Calculated properties

[PBEsol] Ba4SI3 (P2/c): density = 5.28 g/cc, signed distance to the hull of all other phases (positive above) = 14 meV/atom, total DOS at the Fermi energy = 0.50 per eV per atom
[r2SCAN] ScCoSi (Pnma): density = 5.04 g/cc, signed distance to the hull of all other phases (positive above) = -58 meV/atom, energy of cohesion = 5.25 eV atom⁻¹, total DOS at the Fermi energy = 0.32 per eV per atom
[r2SCAN] ScTi2N (R-3m): density = 4.27 g/cc, signed distance to the hull of all other phases (positive above) = 147 meV/atom, energy of cohesion = 5.49 eV atom⁻¹, total DOS at the Fermi energy = 1.05 per eV per atom
[r2SCAN+rVV10] HfAs2 (hafnium diarsenide) (Pnma): density = 9.77 g/cc, signed distance to the hull of all other phases (positive above) = -36 meV/atom, energy of cohesion = 5.15 eV atom⁻¹, total DOS at the Fermi energy = 0.09 per eV per atom
[PBEsol] V3Cr2B6 (Cmmm): density = 5.88 g/cc, signed distance to the hull of all other phases (positive above) = 13 meV/atom, total DOS at the Fermi energy = 0.56 per eV per atom
[r2SCAN+rVV10] MgPd2 (Pnma): density = 8.70 g/cc, signed distance to the hull of all other phases (positive above) = -11 meV/atom, energy of cohesion = 4.14 eV atom⁻¹, total DOS at the Fermi energy = 0.20 per eV per atom
[r2SCAN+rVV10] TeO2 (tellurium dioxide) (P2_12_12_1): density = 5.83 g/cc, signed distance to the hull of all other phases (positive above) = -59 meV/atom, energy of cohesion = 3.85 eV atom⁻¹ [measured: TeO2 (P41212): cohesive energy 3.57 eV per atom (heats of formation); TeO2 (paratellurite, P41212): density 5.9 g/cm³ (single crystal, 293 K)]
[r2SCAN] Sm2AlGe6 (C2/m): density = 6.79 g/cc, signed distance to the hull of all other phases (positive above) = 29 meV/atom, total DOS at the Fermi energy = 0.24 per eV per atom
[r2SCAN+rVV10] Sc2GeTe4 (P2/m): density = 5.49 g/cc, signed distance to the hull of all other phases (positive above) = 62 meV/atom, energy of cohesion = 4.20 eV atom⁻¹
[r2SCAN] ZnGaPS (Pmn2_1): density = 4.12 g/cc, signed distance to the hull of all other phases (positive above) = 27 meV/atom, energy of cohesion = 3.39 eV atom⁻¹
[r2SCAN] Y2Cu2Ge3 (Cmcm): density = 6.66 g/cc, signed distance to the hull of all other phases (positive above) = 11 meV/atom, energy of cohesion = 4.63 eV atom⁻¹, total DOS at the Fermi energy = 0.38 per eV per atom
[r2SCAN] MgCdZn2Se4 (I-42m): density = 4.83 g/cc, signed distance to the hull of all other phases (positive above) = 17 meV/atom
[r2SCAN+rVV10] Al2Te3 (aluminum telluride) (Cc): density = 4.54 g/cc, signed distance to the hull of all other phases (positive above) = 7 meV/atom, energy of cohesion = 3.50 eV atom⁻¹ [measured: Al2Te3 (hexagonal, P63mc): density 4.5 g/cm³; Al2Te3 (phase not stated): cohesive energy 3.36 eV per atom (heats of formation)]
[r2SCAN] Hf6N (P-31m): density = 13.15 g/cc, signed distance to the hull of all other phases (positive above) = 11 meV/atom, energy of cohesion = 6.80 eV atom⁻¹, total DOS at the Fermi energy = 0.66 per eV per atom
[HSE06] NASICON-type Ti2(PO4)3: density = 2.72 g/cc, signed distance to the hull of all other phases (positive above) = 93 meV/atom
[r2SCAN] HoNiSb2 (P4/nmm): density = 8.87 g/cc, signed distance to the hull of all other phases (positive above) = 66 meV/atom, total DOS at the Fermi energy = 0.53 per eV per atom
[r2SCAN+U] Y2FeCrO6 (P2_1/c): density = 5.70 g/cc, signed distance to the hull of all other phases (positive above) = 6 meV/atom
[r2SCAN] Ga4SnSb2Te (I-42m): density = 5.43 g/cc, signed distance to the hull of all other phases (positive above) = 17 meV/atom
[r2SCAN] Na3HgF7 (P1): density = 3.54 g/cc, signed distance to the hull of all other phases (positive above) = 71 meV/atom, energy of cohesion = 2.94 eV atom⁻¹
[r2SCAN+rVV10] ordered Ga0.75Al0.25N (Pm): density = 5.48 g/cc, signed distance to the hull of all other phases (positive above) = 4 meV/atom, energy of cohesion = 4.95 eV atom⁻¹
[r2SCAN] CaPrSi3 (Cmcm): density = 4.02 g/cc, signed distance to the hull of all other phases (positive above) = 23 meV/atom, total DOS at the Fermi energy = 0.45 per eV per atom
[r2SCAN] sulvanite Cu3VS4 (P-43m): density = 3.95 g/cc, signed distance to the hull of all other phases (positive above) = -122 meV/atom, energy of cohesion = 4.24 eV atom⁻¹ [measured: density 3.86 g/cm³ (sulvanite)]
[r2SCAN] Sc4TaN5 (P6_3/mmc): density = 6.47 g/cc, signed distance to the hull of all other phases (positive above) = 9 meV/atom, energy of cohesion = 6.86 eV atom⁻¹, total DOS at the Fermi energy = 0.06 per eV per atom
[r2SCAN+rVV10] Bi3Se2S2 (C2/m): density = 6.86 g/cc, signed distance to the hull of all other phases (positive above) = 133 meV/atom, energy of cohesion = 3.01 eV atom⁻¹, total DOS at the Fermi energy = 0.378 per eV per atom
[r2SCAN] MgGa2SiN4 (I-42m): density = 4.69 g/cc, signed distance to the hull of all other phases (positive above) = 29 meV/atom, energy of cohesion = 4.87 eV atom⁻¹
[r2SCAN+rVV10] Ba2Ag3Ga (Imm2): density = 6.39 g/cc, signed distance to the hull of all other phases (positive above) = 51 meV/atom, energy of cohesion = 3.12 eV atom⁻¹, total DOS at the Fermi energy = 0.64 per eV per atom
[r2SCAN+rVV10] Sc2SiS (I4_1/amd): density = 3.28 g/cc, signed distance to the hull of all other phases (positive above) = 68 meV/atom, energy of cohesion = 5.54 eV atom⁻¹, total DOS at the Fermi energy = 0.18 per eV per atom
[r2SCAN] KCdGeAs2 (P-1): density = 4.64 g/cc, signed distance to the hull of all other phases (positive above) = -20 meV/atom, energy of cohesion = 2.71 eV atom⁻¹
[r2SCAN] wurtzite indium phosphide (P6_3mc): density = 4.70 g/cc, signed distance to the hull of all other phases (positive above) = -277 meV/atom, energy of cohesion = 3.27 eV atom⁻¹ [measured: InP (F-43m): density 4.787 g/cm³ (300 K), cohesive energy 3.48 eV per atom]
[r2SCAN] MgIn2Te4 (magnesium indium telluride) (I-4): density = 5.01 g/cc, signed distance to the hull of all other phases (positive above) = -11 meV/atom, energy of cohesion = 2.87 eV atom⁻¹ [measured: MgIn2Te4 (β-Cu2HgI4 type, I-42m): density 5.39 g/cm³]
[r2SCAN] LiCu2Ge (Fm-3m): density = 6.91 g/cc, signed distance to the hull of all other phases (positive above) = 16 meV/atom, energy of cohesion = 3.48 eV atom⁻¹, total DOS at the Fermi energy = 0.23 per eV per atom
[r2SCAN] ZrSnO4 (Cmmm): density = 6.05 g/cc, signed distance to the hull of all other phases (positive above) = 41 meV/atom, energy of cohesion = 6.12 eV atom⁻¹